First-principles data

| Compound | Case | Functional | Remark | Enthalpy at 298 K relative to the separated reactants [kJ/mol] |
|---|---|---|---|---|
| association complex formed by SnH2(CH3)2 and AlH3 in the gas phase before they exchange ligands to yield SnH3(CH3) and AlH2(CH3) | S = 0 | PBE0-D3(BJ)//ωB97X-D3(BJ) | not checked against measurements | -48.9 |
| product adduct in the gas-phase ligand-exchange reaction of Hf(CH3O)4 with AlCl3 to give Hf(CH3O)3Cl and Al(CH3O)Cl2 | S = 0 | ωB97M-V//ωB97X-D3(BJ) | not checked against measurements | -257.6 |
| product adduct in the gas-phase ligand-exchange reaction of WH(CH3)5 with BH3 to give WH2(CH3)4 and BH2CH3 | S = 0 | PBE0-D3(BJ)//ωB97X-D3(BJ) | not checked against measurements | -169.2 |
| reactant complex (RC) of the protolysis RuF5(g) + HCOOH(g) → Ru(HCOO)F4(g) + HF(g) | total spin 3/2 | ωB97M-V//ωB97X-D3(BJ) | not checked against measurements | -169.7 |